First-principles data

We ran r2SCAN on InAs (indium arsenide) (F-43m, no. 216) (in biaxial tension in (111), equal strains in the plane, free along its normal) and found that its strain energy at 24% biaxial strain is 690.7 meV per atom and its strain energy at 26% biaxial strain is 769.2 meV per atom. When BAs (boron arsenide) (F-43m, no. 216) (in shear on (001) along [100], other stresses relaxed) is calculated with r2SCAN, the elastic strain energy per atom at a shear strain of 38.5% is 778.1 meV per atom, the elastic strain energy per atom at a shear strain of 40.2% is 834.6 meV per atom and the elastic strain energy per atom at a shear strain of 42% is 892.1 meV per atom. We ran r2SCAN on BP (boron phosphide) (F-43m, no. 216) (in shear on (111) along [11-2], other stresses relaxed) and found that its elastic strain energy per atom at a shear strain of 21% is 208.6 meV per atom, its elastic strain energy per atom at a shear strain of 24.5% is 270.3 meV per atom, its elastic strain energy per atom at a shear strain of 28% is 336.1 meV per atom, its elastic strain energy per atom at a shear strain of 31.5% is 404.4 meV per atom, its elastic strain energy per atom at a shear strain of 35% is 475.2 meV per atom and its elastic strain energy per atom at a shear strain of 38.5% is 547.5 meV per atom. We ran r2SCAN on V2AlC (vanadium aluminum carbide) (P6_3/mmc, no. 194) (MAX-phase structure, in tension along [0001], other stresses relaxed) and found that its strain energy at 1% tensile strain is 1.1 meV per atom, its strain energy at 2.5% tensile strain is 6.7 meV per atom, its strain energy at 5% tensile strain is 26.1 meV per atom, its strain energy at 7.5% tensile strain is 57.1 meV per atom, its strain energy at 10% tensile strain is 98.1 meV per atom and its strain energy at 12.5% tensile strain is 147.2 meV per atom. When Y2O3 (yttrium oxide) (Ia-3, no. 206) (bixbyite-type structure, in tension along [110], other stresses relaxed) is calculated with r2SCAN, the strain energy at 15% tensile strain is 143.2 meV per atom, the strain energy at 17.5% tensile strain is 183.2 meV per atom and the strain energy at 20% tensile strain is 222.4 meV per atom. When SiC (silicon carbide) (F-43m, no. 216) (in compression along [100], other stresses relaxed) is calculated with r2SCAN, the strain energy at 0.8% compressive strain is 0.7 meV per atom, the strain energy at 2% compressive strain is 4.5 meV per atom, the strain energy at 4% compressive strain is 17.5 meV per atom, the strain energy at 6% compressive strain is 38.7 meV per atom, the strain energy at 8% compressive strain is 67.4 meV per atom and the strain energy at 10% compressive strain is 103.2 meV per atom. We ran r2SCAN on HfC (hafnium carbide) (Fm-3m, no. 225) (in tension along [100], other stresses relaxed) (remark: past the first instability in r2SCAN) and found that its strain energy at 25% tensile strain is 502.5 meV per atom. When ZnTe (zinc telluride) (F-43m, no. 216) (in shear on (111) along [1-10], other stresses relaxed) is calculated with r2SCAN, the elastic strain energy per atom at a shear strain of 1.4% is 0.4 meV per atom, the elastic strain energy per atom at a shear strain of 3.5% is 2.2 meV per atom, the elastic strain energy per atom at a shear strain of 7% is 8.6 meV per atom, the elastic strain energy per atom at a shear strain of 10.5% is 19.1 meV per atom, the elastic strain energy per atom at a shear strain of 14% is 33.3 meV per atom and the elastic strain energy per atom at a shear strain of 17.5% is 50.8 meV per atom. We ran r2SCAN on TaAl3 (I4/mmm) (D022 structure, in compression along [001], other stresses relaxed) and found that its strain energy at 0.8% compressive strain is 0.9 meV per atom, its strain energy at 2% compressive strain is 5.7 meV per atom, its strain energy at 4% compressive strain is 23.2 meV per atom, its strain energy at 6% compressive strain is 53.3 meV per atom, its strain energy at 8% compressive strain is 96.2 meV per atom and its strain energy at 10% compressive strain is 151.7 meV per atom. We ran r2SCAN on CoAl (cobalt aluminide) (Pm-3m, no. 221) (in compression along [110], other stresses relaxed) (remark: run without spin, though a magnetic state lies lower at the highest stress) and found that its strain energy at 0.8% compressive strain is 0.8 meV per atom, its strain energy at 2% compressive strain is 5.2 meV per atom, its strain energy at 4% compressive strain is 20.8 meV per atom, its strain energy at 6% compressive strain is 46.7 meV per atom, its strain energy at 8% compressive strain is 82.4 meV per atom and its strain energy at 10% compressive strain is 126.5 meV per atom. When ordered Pd-for-Cu substitution (1 per 16 Cu sites) in Cu (copper) (Fm-3m, no. 225) (neutral Cu15Pd cell of symmetry Im-3m, in tension along [110], other stresses relaxed) is calculated with r2SCAN, the strain energy at 10% tensile strain is 27.8 meV per atom. We ran r2SCAN on an ordered alloy with Y on 1 of 4 Al sites in AlN (P63mc) (wurtzite structure, neutral Al3YN4 cell of symmetry P3m1, Y fills whole (0001) planes, in tension along [0001], other stresses relaxed) (remark: the cell distorts with no load, and only one orientation of that was followed; a plane has slipped, so the cell is no longer wurtzite) and found that its strain energy at 13.8% tensile strain is 208.5 meV per atom, its strain energy at 15% tensile strain is 236.5 meV per atom and its strain energy at 16.2% tensile strain is 266.4 meV per atom. When AlAs (F-43m) (in shear on (001) along [110], other stresses relaxed) is calculated with r2SCAN, the elastic strain energy per atom at a shear strain of 1.4% is 0.8 meV per atom, the elastic strain energy per atom at a shear strain of 3.5% is 5.1 meV per atom, the elastic strain energy per atom at a shear strain of 7% is 20.3 meV per atom, the elastic strain energy per atom at a shear strain of 10.5% is 45.4 meV per atom, the elastic strain energy per atom at a shear strain of 14% is 79.9 meV per atom and the elastic strain energy per atom at a shear strain of 17.5% is 123.2 meV per atom. We ran r2SCAN+rVV10 on BN (boron nitride) (P6_3/mmc, no. 194) (layered hexagonal structure, in shear on (0001) along [1-100], other stresses relaxed) and found that its elastic strain energy per atom at a shear strain of 8.8% is 1.1 meV per atom, its elastic strain energy per atom at a shear strain of 9.6% is 1.2 meV per atom and its elastic strain energy per atom at a shear strain of 10.5% is 1.4 meV per atom. We ran r2SCAN on LiF (lithium fluoride) (Fm-3m, no. 225) (in tension along [111], other stresses relaxed) (remark: past the first instability in r2SCAN) and found that its strain energy at 17.5% tensile strain is 105.5 meV per atom, its strain energy at 20% tensile strain is 135.5 meV per atom, its strain energy at 22.5% tensile strain is 168.3 meV per atom, its strain energy at 25% tensile strain is 203.8 meV per atom, its strain energy at 27.5% tensile strain is 241.9 meV per atom and its strain energy at 30% tensile strain is 282.2 meV per atom. When CuAl2 (copper dialuminide) (I4/mcm, no. 140) (C16 structure, in tension along [110], other stresses relaxed) is calculated with r2SCAN, the strain energy at 1% tensile strain is 0.8 meV per atom and the strain energy at 2.5% tensile strain is 4.6 meV per atom.